Q: What does r²SCAN give for BP:Ge (F-43m, N_Ge = 6.7×10²⁰ cm⁻³, 1.56% of B sites) (neutral dopants in a periodic supercell, lattice constants fixed at the undoped r2SCAN values, -43m site symmetry) (remark: not checked against measurements)?
A: The mean nearest-neighbor distance of Ge is 2.205 Å, the displacement of Ge from the lattice site is 0.00 Å and the mean nearest-neighbor distance of the replaced atom in the undoped host is 1.964 Å.

Task: estimate the r2SCAN+rVV10//rev-vdW-DF2 result for the reaction MoH2Cp2* → MoH2(Cp)* + (Cp)* on Mo/N-terminated β-Mo2N(001) (remark: the same calculation in rev-vdW-DF2 missed its lab check; an adsorbate's ring lies on the surface, and has nearly left its metal; it probably has a faster way to split).
Answer: activation barrier from the adsorbed reactant 0.13 eV

Task: estimate the rev-vdW-DF2 result for the reaction SiH2Cl2* → SiH2Cl* + Cl* on Si-terminated PtSi(011) (axes b < a < c) precovered with 6.3 Cl per nm² (surface cell area 1.58 nm²) (remark: this method missed its lab check on clean surfaces' barriers; the layer rearranges into a higher form than its reference, and a lower one may exist; the surface itself rearranges; the barrier may be too high, as the path starts above the reactants' lowest state).
Answer: reverse activation barrier from the separately adsorbed products 1.51 eV

Task: estimate the HSE06 result for the sulfur–copper complex (S_O–Cu_i) in alpha-quartz silica [P3_221, trigonal] (charge 0, spin 1/2, about C1 symmetry, nucleus: O with 2 Si at 1.64 Å and 1 Cu at 2.15 Å, 2.15 Å from the atom with the most spin) (remark: this charge is never the stable one).
Answer: principal ¹⁷O hyperfine value (smallest in size) -9.07 MHz, principal ¹⁷O hyperfine value (middle in size) -9.34 MHz, principal ¹⁷O hyperfine value (largest in size) -13.5 MHz and core-polarization part of the isotropic ¹⁷O hyperfine coupling 0.62 MHz

Q: What does RPBE on r2SCAN geometries give for osmium incorporated on the silicon sublattice (Os_Si) in CoSi2 (cobalt disilicide) [Fm-3m, cubic] (chemical potentials bounded by the elemental phases or spontaneous vacancy formation, competing compounds not considered) (remark: not checked against measurements)?
A: The solution energy (Co-rich, Os from bulk Os) is 0.31 eV and the solution energy (Si-rich, Os from bulk Os) is 0.93 eV.

Q: What does ωB97M-V//ωB97X-D3(BJ) give for RuOF4 + Zn(C2H5)2 → RuO(C2H5)F3 + Zn(C2H5)F (gas-phase ligand exchange) (remark: not checked against measurements)?
A: The reaction enthalpy at 298 K is -183.7 kJ/mol, the Gibbs energy of reaction at 100 °C and 1 bar is -184.0 kJ/mol, the Gibbs energy of reaction at 200 °C and 1 bar is -184.6 kJ/mol, the Gibbs energy of reaction at 300 °C and 1 bar is -185.3 kJ/mol and the Gibbs energy of reaction at 400 °C and 1 bar is -186.0 kJ/mol.

Q: What does r2SCAN molecular dynamics give for a lattice Mo atom given an initial recoil energy in MoS2 (molybdenum disulfide) (2H polytype (6 S neighbours), 150-atom box at 0 K on the r2SCAN+rVV10 lattice, knock-on velocity parallel to [1 -0.71 -0.29 -0.73], 24° from head-on at a bonded neighbour, clearing the S atom 2.2 Å ahead by 1.0 Å)?
A: The greatest kinetic energy of any other atom (after a recoil of 6.91 eV) is 1.9 eV, the greatest kinetic energy of any other atom (after a recoil of 11.9 eV) is 3.7 eV, the greatest kinetic energy of any other atom (after a recoil of 17.2 eV) is 5.7 eV, the greatest kinetic energy of any other atom (after a recoil of 18.8 eV) is 6.3 eV and the greatest kinetic energy of any other atom (after a recoil of 20.6 eV) is 7.0 eV.

Q: What does PBEsol give for copper replacing platinum at the 60-degree (1/2)⟨110⟩ dislocation in Pt (platinum) [Fm-3m, cubic] (1/2⟨110⟩(111) slip system, dislocation line along ⟨110⟩, one defect every 8.3 Å along the dislocation) (remark: the same calculation in r2SCAN missed its lab check in other metals)?
A: The binding energy to the dislocation (positive if they attract) is 0.05 eV.

Task: estimate the rev-vdW-DF2//r2SCAN+rVV10 result for the reaction N-Ta(NtBu)(NEt2)2* + N2H4 → N-Ta(NtBu)(NEt2)(NHNH2)* + HNEt2 (co-reactant's ligand exchange; following N-H* + Ta(NtBu)(NEt2)3 → N-Ta(NtBu)(NEt2)2* + HNEt2; the grafted Ta is bonded to one NH of the surface) on β-Si3N4(0001) surface with 6.0 NH2/nm² and 6.0 NH/nm² (1.50 nm² supercell) (remark: r2SCAN+rVV10 missed its lab check on barriers; a higher saddle may lie on the way).
Answer: activation barrier (from the adsorbed state) 0.94 eV, transition-state energy (relative to the separated reactants) 0.46 eV and reverse barrier (from the adsorbed products) 0.43 eV

Task: estimate the r²SCAN result for Si on O's site in rhombohedral LaAlO3 [R-3c].
Answer: unpaired electrons (charge +6) 0.0, unpaired electrons (charge +4) 0.0, unpaired electrons (charge +3) 1, unpaired electrons (charge +2) 0.0, unpaired electrons (charge 0) 0.0 and unpaired electrons (charge -1) 1

Task: estimate the rev-vdW-DF2 with spin-orbit coupling result for a HfSe2-supported ZrSSe layer (S-Zr-Se upward) in AbC BaC registry (site order bottom to top, uppercase = anion, coherently strained layers) (remark: not checked against measurements).
Answer: valence band maximum relative to the vacuum above (at Γ) -5.544 eV, share of the valence band maximum on layer 1 from the bottom 99 %, share of the valence band maximum on layer 2 from the bottom 1 %, conduction band minimum relative to the vacuum above (at M) -5.368 eV, share of the conduction band minimum on layer 1 from the bottom 1 % and share of the conduction band minimum on layer 2 from the bottom 99 %

Task: estimate the HSE06 result for the molybdenum–vacancy complex (Mo_In–V_In) in cubic indium oxide (charge +1, spin 1/2, on the In site with 6 O at a mean 2.18 Å and the In site with 6 O at a mean 2.19 Å, about C1 symmetry, nucleus: O with 3 In at 2.16 to 2.30 Å, with the most spin) (remark: this charge is never the stable one).
Answer: net p spin on the atom (in its PAW sphere) 0.704 electrons

Q: What does PBE0-D3(BJ) on r2SCAN+rVV10 geometries give for one Ar atom in a-As2Se3 (at the minimum-energy site of one simulation cell, centre 2.85 Å from the closest atom of the guest-free glass, closest contact Ar···As = 3.40 Å) (remark: not checked against measurements; a learned potential made the glass)?
A: The solution energy (from the free gas, negative if bound) is -0.08 eV.

Q: What does rev-vdW-DF2//r2SCAN+rVV10 give for the reaction AsH2* + H* → AsH* + H2(g) (elimination from an adsorbed fragment; the group's H leaves with the other site's H) at two bonded surface atoms (Ga-AsH2 and P-H) on (110) face of GaP, otherwise bare (1.25 nm² supercell) (remark: not checked against measurements)?
A: The reaction energy (to the separated products) is 0.58 eV, the reaction energy (to the adsorbed products, before desorption) is 0.54 eV and the desorption energy of the gaseous product is 0.04 eV.

Task: estimate the PBEsol on r2SCAN+rVV10 geometries result for a RuAl(110)/FE-Hf0.5Zr0.5O2(001) (Pca2_1)/RuAl(110) junction at zero bias (short circuit) (8 cation planes thick, ordered alloy, CsCl-type RuAl strained to fit the film, abrupt single-domain model, polarization counted from cubic fluorite, with 1/2 O added for each outermost cation at its top interface) (remark: not checked against measurements).
Answer: difference between the polarities in the two interfaces' mean electron barrier (polarized up minus down) -0.02 eV and energy difference between the polarities (polarized up minus down) -0.25 J/m²

Q: What does r2SCAN+rVV10 give for the reaction Ti-O + NH3 → Ti-NH2 + H-O of one molecule with one Ti-O bond in a-SrTiO3 (Ti–O scission at a site chosen as representative, 1.83 Å bond, target Ti bound to 5 O, leaving-group O shared by 2 Ti and 2 Sr at 90°, 94° and 129° to the cleaved bond) (remark: not checked against measurements; a learned potential made the glass; other bonds change too; the search is unsure in glasses with a metal)?
A: The energy of the molecule beside the bond before it reacts (relative to the free gas and the empty glass) is 0.62 eV.

Q: What does r2SCAN+rVV10 give for O2 on chlorinated α-phase Al2O3(0001), terminal Cl density 5.1 nm⁻², bridging OH density 5.1 nm⁻² (adsorbed as the whole molecule, 0.73 per square nanometre)?
A: The shortest nonbonded distance from adsorbate O to surface Cl is 3.49 Å and the largest change in O-O bond length on adsorption is 0.000 Å.

Task: estimate the PBEsol result for diffusion of the interstitial B in bulk C54 TiSi2 (remark: the same calculation in r2SCAN missed its lab check).
Answer: migration barrier 1.75 eV

Task: estimate the r²SCAN result for a free-standing (0001) nanofilm (thickness 0.71 nm) of WC (tungsten carbide) [P-6m2, hexagonal] (5 atomic layers, W-terminated on both sides, ordered O adlayer of 6.8 atoms/nm² on the top surface, T = 300 K, transport along [11-20]) (remark: not checked against measurements).
Answer: ballistic conductance per width 3.91 G₀/nm, ballistic conductance per cross-sectional area 0.427 ×10¹⁵ S/m², ratio to the bulk's ballistic conductance per area 1.61, ratio to the bulk's conductivity (at the same constant relaxation time) 1.52 and ratio to the clean film's ballistic conductance (along the same crystal direction) 0.825

Q: What does a collision-limit estimate on ωB97M-V//PBE0-D3(BJ) give for the gas-phase reaction Mn(CF3)(CO)5 → Mn(CO)5 + CF3 (remark: not checked against measurements)?
A: The log10 of an upper bound on the high-pressure rate constant in s⁻¹ (200 °C) is -8.8, the log10 of an upper bound on the high-pressure rate constant in s⁻¹ (300 °C) is -3.9 and the log10 of an upper bound on the high-pressure rate constant in s⁻¹ (400 °C) is -0.4.

Task: estimate the transition-state theory on RPBE//r2SCAN+rVV10 result for the ligand transfer F* + HCOOH → HCOO* + HF, which hands HCOO to a top Hf atom (originally bonded to 6 F) on HfF4(100) facet (1.52 nm² surface cell) (remark: r2SCAN+rVV10 missed its lab check on barriers; the products lie above the transition state).
Answer: log10 of the rate of crossing the barrier in s⁻¹ (from the gas at 1 Torr, per free site, 350 °C) -5.1, log10 of the rate constant of crossing the barrier in s⁻¹ (from the adsorbed state, 150 °C) -2.1, log10 of the rate constant of crossing the barrier in s⁻¹ (from the adsorbed state, 250 °C) 0.7 and log10 of the rate constant of crossing the barrier in s⁻¹ (from the adsorbed state, 350 °C) 2.6

Q: What does HSE06 on r2SCAN+rVV10 geometries give for antipolar orthorhombic (Pbca) HfO2 with Se on 3.12% of the anion sites (Hf32O62Se2 periodic cell, no epitaxial constraint, relaxed lattice) (remark: not checked against measurements)?
A: The computed band gap (counting any defect levels) is 3.42 eV.

Q: What does r2SCAN ΔSCF on HSE06 geometries give for a Si atom (bonded to 3 C at 1.99 to 2.00 Å; 0.0 Å from the defect's centre; at the interface) at a Si dangling bond (backed by three C) (charge -1; at the interface) in a stack of SiO2/4H-SiC(1-100) interface (remark: atoms' shifts narrowly missed their lab check; one small model of the interface; the frozen core made Si's shifts 12% too large in test molecules)?
A: The core-level Si 2p binding-energy shift (relative to the same atom without the defect) is -2.14 eV.

Task: estimate the rev-vdW-DF2 result for the dissociation of adsorbed Co(CH2CHCH2)(CO)3 into adsorbed Co(CO)3 and CH2CHCH2 on the Co/Si-terminated CoSi(100) surface bearing 5.1 I atoms per nm² (surface cell area 1.56 nm²) (remark: this method missed its lab check on clean surfaces' barriers; it binds differently on the clean surface).
Answer: energy of the transition state less that on the clean surface, both relative to the gas 1.14 eV

Task: estimate the RPBE ΔSCF on r2SCAN+rVV10 geometries result for a C atom (bonded to 3 H and C) of intact adsorbed Pt(MeCp)Me3 on adsorbate-free Co (0001) facet (coverage = 1.19/nm2) (remark: its lab check passed, but had no case like this; at best metastable, as a reacted form is lower).
Answer: core-level C 1s binding energy (from the Fermi level, calibrated to one measured line) 285.14 eV

Q: What does r²SCAN give for the aluminum–nitrogen complex (Al_Mg–N_O) in B1 magnesium oxide (q = 0) (remark: such values missed their lab check, which had only other elements; the frozen core may make Mg's shifts 10 to 20% too large)?
A: The initial-state Mg 2p binding-energy shift from the perfect crystal (mean over 4 atoms 2.3 Å from the defect's centre) is -0.43 eV, the initial-state Mg 2p binding-energy shift from the perfect crystal (one atom 3.1 Å from the defect's centre) is -0.25 eV and the initial-state Mg 2p binding-energy shift from the perfect crystal (mean over 4 atoms 3.2 Å from the defect's centre) is 0.05 eV.

Q: What does r2SCAN on HSE06 geometries give for the aluminum–magnesium complex (Al_C–Mg_C) in diamond (carbon) (charge +1, spin 1, about C3v symmetry, nucleus: C with 4 C at 1.53 to 1.54 Å, 2.39 Å from the atom with the most spin, mean of 6 alike)?
A: The net spin on the atom (in its Voronoi cell) is 0.034 electrons.

Q: What does r2SCAN with a full core hole give for an O atom (neighbours Ga at 1.99 Å (which has 4 O), In at 2.16 Å (5 O), In at 2.20 Å (5 O), In at 2.28 Å (4 O); 3.99 Å from the defect) at an O vacancy (charge 0; the missing O was bonded to 3 In; nearest metals In at 1.7 Å, In at 2.0 Å, In at 2.2 Å, In at 3.2 Å and In at 3.3 Å) in amorphous indium-gallium oxide (2:1 In:Ga) (1 eV line broadening, absolute energy scale set by the measured peak of ZnO) (remark: not checked against measurements; a learned potential made the glass)?
A: The peak cross-section of the O K-edge absorption (1st of 3 peaks) is 1.03 Mb, the peak cross-section of the O K-edge absorption (2nd of 3 peaks) is 0.80 Mb and the peak cross-section of the O K-edge absorption (3rd of 3 peaks) is 0.54 Mb.

Q: What does PBEsol on HSE06 geometries give for Al on In's site with added H (charge +1; 0.6 Å into the amorphous In3GaZn2O8 from the interface; nearest its centre are O at 1.1 Å, Al at 1.3 Å and H at 1.3 Å) in a stack of non-crystalline HfO2 layer over a non-crystalline In3GaZn2O8 underlayer (remark: atoms' shifts narrowly missed their lab check; one small model of the interface)?
A: The initial-state O 1s binding-energy shift caused by the defect (one atom 2.8 Å from the defect's centre) is -0.32 eV, the initial-state Zn 2p binding-energy shift caused by the defect (one atom 2.8 Å from the defect's centre) is 0.08 eV, the initial-state O 1s binding-energy shift caused by the defect (one atom 3.1 Å from the defect's centre) is 0.07 eV, the initial-state Hf 4f binding-energy shift caused by the defect (one atom 3.2 Å from the defect's centre) is 0.31 eV, the initial-state O 1s binding-energy shift caused by the defect (one atom 3.3 Å from the defect's centre) is 0.20 eV and the initial-state O 1s binding-energy shift caused by the defect (one atom 3.5 Å from the defect's centre) is 0.13 eV.

Task: estimate the r2SCAN with half a core hole result for an O atom (neighbours Ga at 1.89 Å (which has 4 O), Zn at 1.89 Å (3 O), Zn at 2.01 Å (4 O), Zn at 2.06 Å (4 O)) in amorphous gallium-zinc oxide (1:5 Ga:Zn) (quenched, defect-free, sample ID 2, 1 eV broadening applied, energy calibrant: measured ZnO peak) (remark: not checked against measurements; a learned potential made the glass).
Answer: peak cross-section of the O K-edge absorption (1st of 3 peaks) 1.06 Mb, peak cross-section of the O K-edge absorption (2nd of 3 peaks) 1.15 Mb and peak cross-section of the O K-edge absorption (3rd of 3 peaks) 0.76 Mb

Task: estimate the r2SCAN+rVV10 result for a top Mg atom (originally bonded to 5 F) carrying 2 SCH3 (the surface has 2 F fewer) on MgF2(110) facet (1.58 nm² surface cell) (remark: a state may be metastable).
Answer: Bader charge of the Mg atom 1.76 e, total Bader charge of the ligands -1.58 e, outward displacement of the Mg atom 0.15 Å, length of the Mg atom's shortest bond to the surface 1.95 Å and number of the Mg atom's remaining bonds to the surface 4

Q: What does rev-vdW-DF2 give for interstitial F in the subsurface of Ni/Si-terminated NiSi(010) (axis convention b < a < c, θ(F) = 1.7 nm⁻², preferred site between 2.15 and 4.3 Å deep)?
A: The largest displacement of a host atom is 0.86 Å and the strain energy of the host lattice is 2.59 eV.